First-principles data

At the GAM level, In_Au (8-fold site) in Ca2Au3Zn4Sn (C222, #21) (site fraction 1/9) (remark: doubtful: it includes the strain energy of another functional's geometry) shows a substitution energy of 0.53 eV.

At the N12-SX level, LaTlSSe(11-20) (R3m, #160) (film thickness 8.6 Å) shows an electron affinity of 1.96 eV.

According to r2SCAN, K_Sr in Sr2RuZnO6 (C2/m, #12) (site fraction 1/8) (remark: doubtful: two programs disagree under PBEsol) has a substitution energy of 4.25 eV.

At the r2SCAN level, Al2BAs3(010) (Imm2, #44) (film thickness 22.8 Å) shows a calculated band gap of 0.89 eV.

At the r2SCAN level, YScPd(10-10) (P-62m, #189) (film thickness 6.1 Å) shows a mean distance to the nearest neighbour of 2.749 Å, a distance between the film's outermost nuclei of 4.794 Å and a shortest distance between two atoms of 2.567 Å.

According to HSE06, Cu2ZnGa2Se3S2 (Cm, #8) has a median energy of the optical transitions of 6.244 eV.

At the HSE06 level, BaRuZnP(100) (P4/nmm, #129) (film thickness 4.0 Å) shows a work function of 3.14 eV.

At the r2SCAN+SOC level, the (110) surface of CsCl-type LaTl (Pm-3m) (13.9 Å film) (remark: doubtful: it includes the strain energy of another functional's geometry) shows a surface energy of 0.80 J/m2.

According to r2SCAN, arsenopyrite-type FeAsTe(001) (film thickness 11.2 Å) has a work function of 4.72 eV.

According to HISS, Ti5TaRu6(001) (Immm, #71) (film thickness 13.0 Å) (remark: doubtful: it includes the strain energy of another functional's geometry) has a surface energy of 3.08 J/m2.

At the HSE06 level, the (101) surface of BaAlSiF (P4/nmm) (11.5 Å film) shows a calculated smallest direct gap of 0.254 eV.

According to PET-OMat-S (machine-learned potential), NbAu4 (I4/m, #87) has a formation energy of -0.05 eV/atom.